## SiF4(ads) on bare monoclinic-phase ZrO2(-111), coverage 0.75 per nm², reacted: split into SiF3 (on O and Zr) and F (on Zr), 1 Si-F bond opened
rev-vdW-DF2//r²SCAN+rVV10 results
remark: not checked against measurements; other products may be lower
reaction energy for chemisorption from the gas, with reaction at the surface (negative = exothermic): -1.96 eV

## SiH2Cl2 on clean hexagonal La2O3(0001), coverage 0.83 per nm², reacted: split into SiH2Cl (on La and O) and Cl (on La), 1 Si-Cl bond opened
ωB97M-V//r²SCAN+rVV10 results
remark: not checked against measurements; other products may be lower
reaction energy for chemisorption from the gas, with reaction at the surface (negative = exothermic): -2.43 eV

## GaEt3 adsorbed on bare TiN(111), ending in Ti, coverage 1.08 per nm², reacted: split into GaC2H5 (on Ti), 2 × C2H2 (on Ti) and 6 × H (on Ti), 2 Ga-C and 6 C-H bonds opened
rev-vdW-DF2 results
remark: the same calculation in r2SCAN+rVV10 missed its lab check; other products may be lower
reaction energy for chemisorption from the gas, with reaction at the surface (negative = exothermic): -10.69 eV

## Sn(NMe2)4 adsorbed on bare Ir(111), coverage 0.98 per nm², reacted: split into SnC6H18N3 (on Ir) and C2H6N (on Ir), 1 Sn-N bond opened
r²SCAN+rVV10 results
remark: this method missed its lab check; other products may be lower
reaction energy for chemisorption from the gas, with reaction at the surface (negative = exothermic): -4.65 eV

## GaEt3 adsorbed on bare Ge(100), with buckled dimers (p(2×2)), coverage 0.78 per nm², reacted: split into GaC4H10 (on Ge) and C2H5 (on Ge), 1 Ga-C bond opened
r²SCAN+rVV10 results
remark: this method missed its lab check; other products may be lower
reaction energy for chemisorption from the gas, with reaction at the surface (negative = exothermic): -2.49 eV

## H2S adsorbed on the bare (100) facet of Ni, coverage 1.04 per nm², reacted: split into S (on Ni) and 2 × H (on Ni), 2 S-H bonds opened
rev-vdW-DF2 results
remark: the same calculation in r2SCAN+rVV10 missed its lab check; other products may be lower
reaction energy for chemisorption from the gas, with reaction at the surface (negative = exothermic): -3.83 eV

## CF2(ads) on a-HfO2, OH site density 6.7 /nm², coverage 0.84 per nm², reacted: CHF2 (with H from the surface, on Hf and O)
ωB97M-V//r²SCAN+rVV10 results
remark: not checked against measurements; one small patch, and a learned potential made the glass; other products may be lower
reaction energy for chemisorption from the gas, with reaction at the surface (negative = exothermic): -2.84 eV

## PF5 on hydroxylated α-cristobalite SiO2(101) with 4.9 Q3 silanols per nm², coverage 0.61 per nm², reacted: split into POHF4 (with OH from the surface, unbound) and F (on Si), 1 P-F bond opened
ωB97M-V//r²SCAN+rVV10 results
remark: the same calculation in r2SCAN+rVV10 missed its lab check; other products may be lower
reaction energy for chemisorption from the gas, with reaction at the surface (negative = exothermic): -1.07 eV

## PCl3 adsorbed on the clean RuAl(110) surface, coverage 1.00 per nm², reacted: split into P (on Al and Ru) and 3 × Cl (on Al and Ru), 3 P-Cl bonds opened
rev-vdW-DF2 results
remark: the same calculation in r2SCAN+rVV10 missed its lab check; other products may be lower
reaction energy for chemisorption from the gas, with reaction at the surface (negative = exothermic): -5.79 eV

## BCl3 adsorbate on a bare β-Si3N4(0001) slab, coverage 0.67 per nm², reacted: split into BCl2 (on N and Si) and Cl (on Si), 1 B-Cl bond opened
r²SCAN+rVV10 results
remark: not checked against measurements; the surface is metastable, as it has a lower form; other products may be lower
reaction energy for chemisorption from the gas, with reaction at the surface (negative = exothermic): -4.39 eV

## GaMe3 adsorbed on bare Si0.5Ge0.5(100), with buckled dimers (p(2×2)), coverage 0.82 per nm², reacted: split into GaC2H6 (on Ge) and CH3 (on Si), 1 Ga-C bond opened
r²SCAN+rVV10 results
remark: this method missed its lab check; one random arrangement of the alloy
reaction energy for chemisorption from the gas, with reaction at the surface (negative = exothermic): -2.60 eV

## HfCl4 on bare C-type (bixbyite) In2O3(111), coverage 0.56 per nm², reacted: split into HfCl3 (on In and O) and Cl (on In), 1 Hf-Cl bond opened
rev-vdW-DF2//r²SCAN+rVV10 results
remark: not checked against measurements; other products may be lower
reaction energy for chemisorption from the gas, with reaction at the surface (negative = exothermic): -2.93 eV